DFT results

Compound; Symmetry; experiment; Method; E_form [eV per atom]
GeTe; Cmc2_1, #36; GeTe (R3m): formation enthalpy = -32.64 kJ/mol (298 K); r2SCAN+rVV10; 0.0
Zr2PTe2; R-3m; -; r2SCAN+D4; -1.3
TlNbI3Br2Cl; P1; -; r2SCAN+rVV10; -0.8
Ag2ZnSiTe4; I-4; -; r2SCAN; -0.2
SrPdO3; Pnma; -; r2SCAN+rVV10; -1.6
AgTeO3; P2_1/m, #11; -; r2SCAN; -0.8
CaLu3AlSiO9; P2_1/c, #14; -; r2SCAN; -3.6
Au4SiSe4; I-42m, #121; -; r2SCAN+rVV10; -0.1
InMoN2 (indium molybdenum nitride); P3m1, #156; -; PBEsol; -0.3
Ba2Ta15O32 (barium tantalum oxide); R-3, #148; -; r2SCAN; -3.0
Cs2NaPt3RhTe6; R-3m, #166; -; r2SCAN+rVV10; -0.7
spinel MnRh2O4; -; -; HSE06; -1.3
BiSnTe (bismuth tin telluride); Imm2, #44; -; r2SCAN; -0.1
Fe3AlSn2 intermetallic; P6/mmm, #191; -; r2SCAN; 0.0
BeP2 (beryllium phosphide); I4_1/a, #88; -; HSE06; -0.4
AgScTe2 (silver scandium telluride); P-42_1m, #113; -; HSE06; -1.0